First-principles data

DFT-r2SCAN predicts that Cr3K2CsTe6 [C2/m] (ferromagnetically ordered) has an E_form of -0.79 eV atom⁻¹.

TM gives C4H12AuN2O6 [C2/c] (keeping the C4H12CuN2O6 lattice) a density of states N(E) averaged over approximately EF ± 0.4 eV of 0.111 states/eV per atom.

DFT-PBEsol predicts that ordered Rb0.8K0.2H [R-3m] (remark: doubtful) has a hole conductivity effective mass (directional harmonic mean) of 0.855 m0.

DFT-r2SCAN gives Ni5Ti [Cmmm] a unit cell dimension a of 3.530 Å, a unit-cell parameter b of 10.57 Å, a unit cell dimension c of 3.562 Å, a D_calc of 8.534 g/cm3, an average nearest-neighbor distance of 2.472 Å and a d_min(Ti–first shell) of 2.496 Å.